Simulation summary

KLi6BiO6 [R-3m], +1.5% uniaxial strain along [1-100] | PBE | strain energy 0.667 meV per atom | longitudinal stress in uniaxial tension (+) or compression (−) 1.513 GPa
ZnLa2O4 [I4/mmm], +2.25% shear strain between [110] and [001] | PBEsol | strain energy 1.114 meV per atom | shear stress 1.223 GPa
ordered Ta₀.₅Nb₀.₅Se₄ [P422, tetragonal], -1.5% (001) biaxial strain | PET-OMAD-S (machine-learned potential) | strain energy 4.186 meV per atom | mean in-plane stress (negative in compression) -2.117 GPa
Au₂AlPbO₄ [P-6m2, hexagonal], +2% (0001) biaxial strain | PET-OMat-S (machine-learned potential) | strain energy 4.569 meV per atom | mean in-plane stress (negative in compression) 2.466 GPa
W₂Re [Fmmm, orthorhombic], under biaxial strain of +2% in the (001) plane, other dimensions fixed | EAM (force field) | strain energy 30.99 meV per atom | mean in-plane stress (negative in compression) 14.84 GPa
zincblende GaSb, +2.4% (110) biaxial strain | PBE+D4 | strain energy 11.46 meV per atom | mean in-plane stress (negative in compression) 2.432 GPa
hexagonal BN, under biaxial strain of -2.25% in the (0001) plane, other dimensions fixed | rev-vdW-DF2 | strain energy 32.75 meV per atom | mean in-plane stress (negative in compression) -27.18 GPa
zincblende AlN, under uniaxial strain of +1.5% in the [111] direction | PET-OMat-S (machine-learned potential) | strain energy 2.957 meV per atom | longitudinal stress in uniaxial tension (+) or compression (−) 5.953 GPa
Ta₂WMoC₄ [Amm2, orthorhombic], under biaxial strain of +3% in the (010) plane, other dimensions fixed | PET-OMat-S (machine-learned potential) | strain energy 41.07 meV per atom | mean in-plane stress (negative in compression) 18.72 GPa
NiCuAl₂ [P4/mmm, tetragonal], under biaxial strain of +3.6% in the (001) plane, other dimensions fixed | MACE-MPA-0 (machine-learned potential) | strain energy 27.05 meV per atom | mean in-plane stress (negative in compression) 8.619 GPa
Mn₃Co₂Ni₇ [P2/m, monoclinic], +1.6% (001) biaxial strain | MEAM (force field) | strain energy 5.372 meV per atom | mean in-plane stress (negative in compression) 4.693 GPa
In₄Al₄P₄Sb₃As [R3m, rhombohedral], under biaxial strain of +1% in the (0001) plane, other dimensions fixed | PBE | strain energy 2.291 meV per atom | mean in-plane stress (negative in compression) 1.312 GPa
C15 NbCo2 [Fd-3m], +3% biaxial strain in the (001) plane, other dimensions held | PBE (remark: doubtful) | strain energy 32.06 meV per atom
breithauptite (NiSb) [P6₃/mmc, hexagonal], under biaxial strain of +2% in the (0001) plane, other dimensions fixed | MACE-MPA-0 (machine-learned potential) | strain energy 11.43 meV per atom | mean in-plane stress (negative in compression) 4.884 GPa
ZnAs [Pbca, orthorhombic], under uniaxial strain of +2.4% in the [010] direction, other dimensions fixed | PBE | strain energy 3.868 meV per atom | longitudinal stress in uniaxial tension (+) or compression (−) 2.803 GPa
NiAuSn₈ [C222, orthorhombic], under biaxial strain of +2% in the (001) plane, other dimensions fixed | LDA (remark: doubtful) | strain energy 9.258 meV per atom
SiO₂ [C2/c, monoclinic], +0.8% (010) biaxial strain | non-SCC DFTB (tight binding) | strain energy 0.552 meV per atom | mean in-plane stress (negative in compression) 0.793 GPa
B1 LiCl, under uniaxial strain of -1% in the [111] direction | BLYP | strain energy 0.401 meV per atom | longitudinal stress in uniaxial tension (+) or compression (−) -0.573 GPa
ordered HgTe₀.₂₅Se₀.₇₅ [P-43m, cubic], +2% (001) biaxial strain | PBEsol | strain energy 2.444 meV per atom | mean in-plane stress (negative in compression) 0.698 GPa
B1 PbSe, -1% (111) biaxial strain | PET-OMAD-S (machine-learned potential) | strain energy 0.782 meV per atom | mean in-plane stress (negative in compression) -0.455 GPa
Be₅Sc [P6/mmm, hexagonal], -0.5% (0001) biaxial strain | PET-MAD-S 1.6 (machine-learned potential) | strain energy 0.422 meV per atom | mean in-plane stress (negative in compression) -1.316 GPa
RuNiCuAl [P4mm], -1% uniaxial strain along [001] | SevenNet-0 (machine-learned potential) (remark: doubtful: it relaxed to a cell whose proportions differ from the given one's by over 8%) | strain energy 0.207 meV per atom | longitudinal stress in uniaxial tension (+) or compression (−) -0.538 GPa
CdMgZn₂Te₄ [Pmm2, orthorhombic], under uniaxial strain of +4.5% in the [010] direction | PBE+D3(BJ) | strain energy 8.155 meV per atom | longitudinal stress in uniaxial tension (+) or compression (−) 1.754 GPa
stannite-type Cu₂ZnSnSe₄, -1.6% (110) biaxial strain | PBEsol | strain energy 4.180 meV per atom | mean in-plane stress (negative in compression) -1.790 GPa